Calculated properties

Q: What does rev-vdW-DF2 give for palladosilicide (dipalladium silicide)?
A: The d_min(Pd-Pd) is 2.826 Å and the shortest Pd-Si interatomic distance is 2.422 Å.